Computed values

HSE06 + spin-orbit coupling predicts that holes in Pt1 S1 Si1 in Pca2_1 has a thermopower S with 1e+18 carriers/cm³ at 900 K of 726 μV/K, a thermopower S with 1e+19 carriers/cm³ at 900 K of 528 μV/K, a thermopower S with 1e+20 carriers/cm³ at 900 K of 332 μV/K and a thermopower S with 1e+21 carriers/cm³ at 900 K of 154 μV/K.